{"compound": "AlBr₃", "space_group": "C2/m, monoclinic", "system": "sheet, 3L", "method": "r2SCAN+rVV10", "cleavage energy [J/m²]": 0.21}